Calculated properties

1. Ta4Mn2Si5 in Ibam: DFT-r2SCAN magnetization M 0.00 μB/atom
2. gadolinium orthoaluminate in Imma, orthorhombic: DFT-r2SCAN magnetization M 0.00 μB/atom
3. Sr₂CdPuO₆ in P2₁/c, monoclinic: DFT-r2SCAN magnetization M 0.00 μB/atom
4. LaPuCd₂As₂O₂ in P4mm, tetragonal: DFT-r2SCAN magnetization M 0.00 μB/atom
5. BaSr₈ in I4/mmm, tetragonal: DFT-r2SCAN magnetization M 0.18 μB/atom
6. Ce₂Pt₃ZnSi₄ in P4̄m2, tetragonal: DFT-r2SCAN magnetization M 0.00 μB/atom
7. PbMn(PO₄)₂ in C2/m, monoclinic: r²SCAN+U magnetization M 0.00 μB/atom
8. NiFe(PO₄)₂ in R3, rhombohedral: r²SCAN+U magnetization M 0.00 μB/atom
9. HfZrTi in P-6m2: DFT-r2SCAN magnetization M 0.05 μB/atom
10. Sr₂BiHfO₆ in P2₁/c, monoclinic: DFT-r2SCAN magnetization M 0.03 μB/atom
11. TiMnGa in P6₃/mmc, hexagonal: DFT-r2SCAN magnetization M 0.70 μB/atom
12. Sr₂FeAl₃O₈ in P2₁, monoclinic: r²SCAN+U magnetization M 0.00 μB/atom
13. Ti₂NiIr₂CuAl₂ in P4̄m2, tetragonal: DFT-r2SCAN magnetization M 0.00 μB/atom
14. MgGa₂V₃O₈ in C2/m, monoclinic: r²SCAN+U magnetization M 0.00 μB/atom
15. La₁₂Fe₆Bi in Im3̄, cubic: DFT-r2SCAN magnetization M 0.13 μB/atom
16. C₂H₁₀CeCl₃O₃ in P1̄, triclinic: r²SCAN+rVV10 magnetization M 0.05 μB/atom